Calculated properties

crystal & case & theory & remark & ferroelectric switching barrier [meV per 4-atom cell] \\
\hline
SnS-type GeSe monolayer & at +2% biaxial strain, uniform polarization reversal at fixed lattice & DFT-PBEsol & not checked against measurements & 36.97 \\